| compound | case | functional | remark | net Bader charge on the Ca atom [e] | total ligand charge from Bader analysis [e] | Δz of the Ca atom (positive outward) [Å] | d_min(Ca–surface) [Å] | no. of Ca-surface bonds left |
|---|---|---|---|---|---|---|---|---|
| bare CaO(100) surface | top Ca atom (originally bonded to 5 O) carrying 2 Cl and 1 py (the surface has 2 H on its O atoms; py = pyridine), cell area 1.37 nm² | r2SCAN+rVV10 | a state may be metastable | 1.58 | -1.64 | 0.63 | 2.29 | 4 |